Simulation summary

PET-OMat-S (machine-learned potential) predicts that BaSrSbI (R3m, #160) has an incompressibility of 20 GPa.
PBEsol gives Ti4Al3 (I4/mmm) an incompressibility of 113 GPa.
Stillinger-Weber (force field) gives HgCd2SSe2 (P3m1, #156) an incompressibility of 55 GPa.
PBEsol gives In2TiO5 (Cmcm, #63) an incompressibility of 163 GPa.
PET-MAD-S 1.6+D3(BJ) (machine-learned potential) gives Cd2PAt (I-42d, #122) an incompressibility of 36 GPa.
PET-MAD-S 1.6 (machine-learned potential) gives Ga2Al4P3Sb3 (P3m1, #156) an incompressibility of 62 GPa.
HSEsol gives Sc6YBiO12 (R-3, #148) an incompressibility of 168 GPa.
MACE-MPA-0 (machine-learned potential) predicts that Mo8Al3B (P422, #89) has an incompressibility of 274 GPa.
PBEsol predicts that BaCu2TiO3Se (P1) has an incompressibility of 51 GPa.
HSE06+D3(BJ) predicts that Bi3SbTe4I4 (P3m1, #156) has an incompressibility of 27 GPa.
SevenNet-l3i5 (machine-learned potential) predicts that Ti3Rh5 (P4/mmm, #123) (remark: doubtful: it relaxed to a cell whose proportions differ from the given one's by over 8%) has an incompressibility of 151 GPa.
PET-OMAD-S (machine-learned potential) gives CuHg2AlSe4 (I-42m, #121) an incompressibility of 59 GPa.